Calculated properties

When the reaction Ir(Me-amd)(CO)2* → Ir(CO)2* + Me-amd* on Ir(111) precovered with 7.4 Si per nm² (1.61 nm² cell, Me-amd: N,N'-dimethylacetamidinate) is calculated with harmonic transition-state theory on rev-vdW-DF2 (remark: this method missed its lab check on clean surfaces' barriers; the surface itself rearranges; the barrier may be far too high, as the path may not begin at the reactant's lowest pose; the path may rise further; only an estimate, as no saddle converged; may be too fast, as any rise to the separated fragments isn't counted), the log10 of the forward rate coefficient in s⁻¹ at 200 °C is -1.0, the log10 of the forward rate coefficient in s⁻¹ at 300 °C is 1.6 and the log10 of the forward rate coefficient in s⁻¹ at 400 °C is 3.4. We ran harmonic transition-state theory on r2SCAN+rVV10//rev-vdW-DF2 on the reaction Rh(acac)* + H* → Rh* + Hacac* on Rh(100) (Hacac: acetylacetone (enol), acac: acetylacetonate) (remark: the same calculation in rev-vdW-DF2 missed its lab check on barriers) and found that its log10 of the site-normalized forward rate constant in s⁻¹ at unit coverages, 200 °C is -0.6, its log10 of the site-normalized forward rate constant in s⁻¹ at unit coverages, 300 °C is 1.8, its log10 of the site-normalized forward rate constant in s⁻¹ at unit coverages, 400 °C is 3.5 and its log10 of the reverse reaction rate per site in s⁻¹ at unit coverages and 300 °C is 5.1. We ran harmonic transition-state theory on RPBE//rev-vdW-DF2 on the reaction MoCp(CO)2(NO)* → Mo(CO)2(NO)* + (Cp)* on Mo(111) (remark: an adsorbate's ring lies on the surface, and has nearly left its metal; it probably has a faster way to split) and found that its log10 of the forward rate coefficient in s⁻¹ at 200 °C is 7.5, its log10 of the forward rate coefficient in s⁻¹ at 300 °C is 8.6 and its log10 of the forward rate coefficient in s⁻¹ at 400 °C is 9.4. When the reaction HfCp2* → Hf(cyclo[CCHCHCHCH])(Cp)* + H* on Hf/N-terminated HfN(100) is calculated with harmonic transition-state theory on rev-vdW-DF2 (remark: this method missed its lab check on barriers), the log10 of the forward rate coefficient in s⁻¹ at 200 °C is 5.0, the log10 of the forward rate coefficient in s⁻¹ at 300 °C is 6.4, the log10 of the forward rate coefficient in s⁻¹ at 400 °C is 7.4 and the log10 of the reverse reaction rate per site in s⁻¹ at unit coverages and 300 °C is -0.5. When the loss of one H atom from adsorbed CH3CH(CH3)OH to the Ru(0001) surface, leaving CH3CH(CH2)OH* and H*, at a CH3 precoverage of 5.9 per nm² (cell cross-section 1.02 nm^2) is calculated with harmonic transition-state theory on RPBE//rev-vdW-DF2 (remark: may be too fast, as any rise to the separated fragments isn't counted; the reactant is unbound in this method, so this means little), the log10 of the forward rate coefficient in s⁻¹ at 200 °C is 0.8, the log10 of the forward rate coefficient in s⁻¹ at 300 °C is 2.7 and the log10 of the forward rate coefficient in s⁻¹ at 400 °C is 4.1. We ran harmonic transition-state theory on r2SCAN+rVV10//rev-vdW-DF2 on the reaction C2H5* → CH3* + CH2* on Mo/Si-terminated tetragonal MoSi2(110) (remark: the same calculation in rev-vdW-DF2 missed its lab check on barriers) and found that its log10 of the forward rate coefficient in s⁻¹ at 200 °C is -2.9, its log10 of the forward rate coefficient in s⁻¹ at 300 °C is -0.1, its log10 of the forward rate coefficient in s⁻¹ at 400 °C is 1.8 and its log10 of the reverse reaction rate per site in s⁻¹ at unit coverages and 300 °C is -2.0. When splitting of chemisorbed MoCl2 into adsorbed MoCl and a chlorine adatom on Si-terminated Mo5Si3(110) is calculated with harmonic transition-state theory on rev-vdW-DF2 (remark: this method missed its lab check on barriers; the barrier may be too low, as DFT didn't follow the whole path), the log10 of the forward rate coefficient in s⁻¹ at 200 °C is 0.5, the log10 of the forward rate coefficient in s⁻¹ at 300 °C is 2.8, the log10 of the forward rate coefficient in s⁻¹ at 400 °C is 4.4 and the log10 of the reverse reaction rate per site in s⁻¹ at unit coverages and 300 °C is 4.2. We ran harmonic transition-state theory on optB88-vdW//rev-vdW-DF2 on SiH2Cl2* dissociation to SiH2Cl* and Cl* on the Ni/Si-terminated NiSi(111) surface at a preadsorbed CH2CHCH2 coverage of 1.7 nm⁻² (cell cross-section 1.16 nm^2) (remark: the same calculation in rev-vdW-DF2 missed its lab check on clean surfaces' barriers; the saddle is mainly another motion than the bond's breaking) and found that its log10 of the forward rate coefficient in s⁻¹ at 200 °C is 9.8, its log10 of the forward rate coefficient in s⁻¹ at 300 °C is 10.1, its log10 of the forward rate coefficient in s⁻¹ at 400 °C is 10.3 and its log10 of the reverse reaction rate per site in s⁻¹ at unit coverages and 300 °C is -1.6. When MoO2Cl2* → MoOCl2* + O* on H-precovered, Si-terminated Mo3Si(110) (14.8 H/nm²) (cell cross-section 1.35 nm^2) is calculated with harmonic transition-state theory on RPBE//rev-vdW-DF2 (remark: the layer rearranges into a higher form than its reference, and a lower one may exist; an adsorbed state may be short-lived; a lower path, on which other bonds change too, may exist; may be too fast, as any rise to the separated fragments isn't counted), the log10 of the forward rate coefficient in s⁻¹ at 200 °C is 4.1, the log10 of the forward rate coefficient in s⁻¹ at 300 °C is 5.7 and the log10 of the forward rate coefficient in s⁻¹ at 400 °C is 6.8. We ran harmonic transition-state theory on rev-vdW-DF2 on AlH(CH3)Cl* dissociating to Al(CH3)Cl* + H* on Al/Cu-terminated θ-CuAl2(101) (remark: this method missed its lab check on barriers) and found that its log10 of the forward rate coefficient in s⁻¹ at 200 °C is 11.8, its log10 of the forward rate coefficient in s⁻¹ at 300 °C is 12.2, its log10 of the forward rate coefficient in s⁻¹ at 400 °C is 12.5, its log10 of the reverse reaction rate per site in s⁻¹ at unit coverages and 300 °C is 10.5 and its reactive sticking coefficient at 300 °C (log10) is 0.0. When the reaction ZrBr4* + Al* → ZrBr3* + AlBr* on Al-terminated D023-ZrAl3(110) is calculated with harmonic transition-state theory on rev-vdW-DF2 (remark: this method missed its lab check on barriers; the saddle is only one stage's, and another may be higher; the barrier may be too low, as DFT didn't follow the whole path; DFT didn't follow the whole path), the log10 of the site-normalized forward rate constant in s⁻¹ at unit coverages, 200 °C is 3.1, the log10 of the site-normalized forward rate constant in s⁻¹ at unit coverages, 300 °C is 4.8, the log10 of the site-normalized forward rate constant in s⁻¹ at unit coverages, 400 °C is 6.0 and the log10 of the reverse reaction rate per site in s⁻¹ at unit coverages and 300 °C is 10.3. We ran harmonic transition-state theory on RPBE//rev-vdW-DF2 on the reaction Ru(Me-amd)2(CO)2* → Ru(Me-amd)2(CO)* + CO* on Al-terminated RuAl(100) precovered with 14.9 Al per nm² (1.61 nm² cell, Me-amd: N,N'-dimethylacetamidinate) (remark: the surface itself rearranges; the saddle has no imaginary mode on a rigid slab; the layer is metastable; an earlier saddle may be higher; may be too fast, as any rise to the separated fragments isn't counted; the reactant is unbound in this method, so this means little) and found that its log10 of the forward rate coefficient in s⁻¹ at 200 °C is -8.7, its log10 of the forward rate coefficient in s⁻¹ at 300 °C is -5.2 and its log10 of the forward rate coefficient in s⁻¹ at 400 °C is -2.7. We ran harmonic transition-state theory on optB88-vdW//rev-vdW-DF2 on the Co(CO)3(NO)* → Co(CO)3* + NO* step on a mixed Co/Si-terminated CoSi(100) slab carrying 2.6 co-adsorbed N(CH3)2 per nm² (cell cross-section 1.17 nm^2) (remark: the same calculation in rev-vdW-DF2 missed its lab check on clean surfaces' barriers; a pose with a barely broken bond is lower; an adsorbed state may be short-lived; it may split as it lands; the layer rearranges into a higher form than its reference, and a lower one may exist; no saddle, as the path falls straight to the products; may be too fast, as any rise to the separated fragments isn't counted) and found that its log10 of the forward rate coefficient in s⁻¹ at 200 °C is 13.0, its log10 of the forward rate coefficient in s⁻¹ at 300 °C is 13.1 and its log10 of the forward rate coefficient in s⁻¹ at 400 °C is 13.1. When the splitting of surface-bound AlH(N(CH3)2) into surface-bound AlH and N(CH3)2 fragments on the Al-terminated (100) face of NiAl is calculated with harmonic transition-state theory on r2SCAN+rVV10//rev-vdW-DF2 (remark: the same calculation in rev-vdW-DF2 missed its lab check on barriers), the log10 of the forward rate coefficient in s⁻¹ at 200 °C is 4.8, the log10 of the forward rate coefficient in s⁻¹ at 300 °C is 6.3, the log10 of the forward rate coefficient in s⁻¹ at 400 °C is 7.4 and the log10 of the reverse reaction rate per site in s⁻¹ at unit coverages and 300 °C is 3.6. When the surface reaction NH3* + F* ⟶ NH2* + HF* on the Co/Si-terminated CoSi2(110) slab is calculated with harmonic transition-state theory on rev-vdW-DF2 (remark: this method missed its lab check on barriers), the log10 of the site-normalized forward rate constant in s⁻¹ at unit coverages, 200 °C is -1.6, the log10 of the site-normalized forward rate constant in s⁻¹ at unit coverages, 300 °C is 0.9, the log10 of the site-normalized forward rate constant in s⁻¹ at unit coverages, 400 °C is 2.7 and the log10 of the reverse reaction rate per site in s⁻¹ at unit coverages and 300 °C is 8.0. When the reaction SiF2* → SiF* + F* on Pt(111) is calculated with harmonic transition-state theory on r2SCAN+rVV10//rev-vdW-DF2 (remark: the same calculation in rev-vdW-DF2 missed its lab check on barriers), the log10 of the forward rate coefficient in s⁻¹ at 200 °C is -4.7, the log10 of the forward rate coefficient in s⁻¹ at 300 °C is -1.7, the log10 of the forward rate coefficient in s⁻¹ at 400 °C is 0.4, the log10 of the reverse reaction rate per site in s⁻¹ at unit coverages and 300 °C is 12.3 and the reactive sticking coefficient at 300 °C (log10) is 0.0. When the reaction Ni(CH2CHCH2)* → Ni* + CH2CHCH2* on Si-terminated NiSi2(111) precovered with 15.6 Ni per nm² (1.15 nm² cell) is calculated with harmonic transition-state theory on optB88-vdW//rev-vdW-DF2 (remark: the same calculation in rev-vdW-DF2 missed its lab check on clean surfaces' barriers; the saddle has no imaginary mode on a rigid slab; DFT didn't follow the whole path), the log10 of the forward rate coefficient in s⁻¹ at 200 °C is -0.6, the log10 of the forward rate coefficient in s⁻¹ at 300 °C is 1.6, the log10 of the forward rate coefficient in s⁻¹ at 400 °C is 3.1 and the log10 of the reverse reaction rate per site in s⁻¹ at unit coverages and 300 °C is 7.2. When Si2Cl6* → 2 SiCl3* over the (111) face of C54-structured TiSi2, Si-terminated and bearing 3.7 CH3CH(CH3)O per nm² (cell cross-section 1.36 nm^2) is calculated with harmonic transition-state theory on rev-vdW-DF2 (remark: this method missed its lab check on clean surfaces' barriers; the surface itself rearranges; the barrier may be too high, as the path starts above the reactants' lowest state; the layer rearranges into a higher form than its reference, and a lower one may exist; only an estimate, as no saddle converged; may be too fast, as any rise to the separated fragments isn't counted), the log10 of the forward rate coefficient in s⁻¹ at 200 °C is -6.9, the log10 of the forward rate coefficient in s⁻¹ at 300 °C is -3.5 and the log10 of the forward rate coefficient in s⁻¹ at 400 °C is -1.1.